compound, symmetry, lab value, functional, θD from elastic constants [K]
Ca3AlGa2Si2TaO14, "C2, No. 5", -, PBE0, 447.8
Ge3C, "P-3m1, No. 164", -, GFN1-xTB (tight binding), 316.1
NiTi2B2, "Cmmm, No. 65", -, PBEsol, 779.4
ZnIn2Se4, P-42m, -, PBEsol, 213.8
Al3P2As, "Imm2, No. 44", -, PET-OMat-S (machine-learned potential), 472.5
Al2Cu2Te3Se, "C2, No. 5", -, PET-MAD-S 1.6 (machine-learned potential), 245.0
YFrTe2, "P63/mmc, No. 194", -, LDA, 168.0
hcp Rh, "P63/mmc, No. 194", "Rh (fcc, Fm-3m): Debye temperature = 480 K", LDA, 438.7